Compound & Case & Theory & Remark & Absolute IR intensity A per cell (E ∥ surface, both directions summed) [km/mol] \\
\hline
amorphous SiO2 with 2.1 OSiMe3 and 2.1 OH per nm² & band of the antisymmetric C-H stretch of CH3 bonded to Si (18 modes per cell), 1.5 nm² cell & PBEsol & not checked against measurements; one small patch, and a learned potential made the glass; rough, from few k-points & 80 \\